Simulation summary

When Zn2Cd3S3Te2 (C2) is calculated with PBEsol, the bulk modulus K is 56 GPa.
We ran HISS on TiGeSi (C2/c) and found that its mean density of states in a window of roughly ±0.2 eV centred on EF is 0.268 states/eV per atom.
We ran r2SCAN on AlSiCN (P3m1) ((0001)-plane biaxial strain: -1.2%) and found that its out-of-plane strain normal to (0001) is 0.418 %.
When Mg2CdHgZn2Te6 (P2) is calculated with r2SCAN, the average electron effective mass is 0.10 m_0.